First-principles data

crystal; system; functional; remark; vertical charge transition level (+2 → +1, at the charge-+2 geometry) above the valence band edge of monolayer MoS₂ [eV]; E(q = +1, geometry of q = +2) − E(q = +1, relaxed geometry) [eV]; vertical charge transition level (+1 → +2, at the charge-+1 geometry) above the valence band edge of monolayer MoS₂ [eV]; E(q = +2, geometry of q = +1) − E(q = +2, relaxed geometry) [eV]; ΔQ between the relaxed geometries of charge states +2 and +1 [amu^½ Å]
substitutional Mo on the Al site near the interface of amorphous Al₂O₃ on monolayer MoS₂; within a-Al₂O₃, 2.3 Å beyond interface 1, first shell of 4 O; HSE06+D3(BJ); "one site in one model; includes a wider rearrangement of the stack; not converged with the cell's size; this method missed its lab check; includes rebonding"; 2.34; 1.35; -0.11; 1.11; 18.2